{"formula": "trigonal Ge2Sb2Te5(0001) covered by tetragonal HfO2(001), lattice match 2", "xc": "r²SCAN+rVV10 with HSE06 band edges", "valence band offset ΔE_v (positive if lower in Ge2Sb2Te5) [eV]": -4.00, "conduction band offset ΔE_c (positive if lower in Ge2Sb2Te5) [eV]": 1.97}
{"formula": "tetragonal BiOCl(001) with a cubic Al(100) overlayer", "xc": "r²SCAN+rVV10", "shortest interfacial contact distance [Å]": 3.15, "dipole-induced potential shift at the interface [eV]": -0.394}
{"formula": "cubic MgAu(100) on a triclinic HfZrO4(001) [baddeleyite (001)] substrate", "xc": "r²SCAN+rVV10 with HSE06 band edges", "remark": "this method failed a lab check: a barrier's change between two metals on one substrate", "electron injection barrier [eV]": 0.690, "hole injection barrier [eV]": 4.68}
{"formula": "SnGa2MgN4", "sg": "No. 121", "xc": "hybrid DFT (HSE06)", "calculated band gap [eV]": 2.44}
{"formula": "Ni2Ge–GaAs(100) interface", "xc": "DFT (r2SCAN)", "interfacial energy [J/m^2]": 1.22}
{"formula": "rhombohedral Ba3As2O8(0001) with a hexagonal C(0001) overlayer", "xc": "r²SCAN+rVV10", "shortest interfacial contact distance [Å]": 3.23, "dipole-induced potential shift at the interface [eV]": 0.0682}
{"formula": "I-42d MgGeP2(100) on P-3m1 Mg3Nb6O11(0001)", "xc": "r²SCAN+rVV10 with HSE06 band edges", "valence band offset ΔE_v (positive if lower in Mg3Nb6O11) [eV]": -0.330, "conduction band offset ΔE_c (positive if lower in Mg3Nb6O11) [eV]": 0.574}
{"formula": "monoclinic AlNbO4(20-1) covered by cubic CaF2(110)", "xc": "r²SCAN+rVV10 with HSE06 band edges", "valence band offset ΔE_v (positive if lower in AlNbO4) [eV]": -3.31, "conduction band offset ΔE_c (positive if lower in AlNbO4) [eV]": 1.07}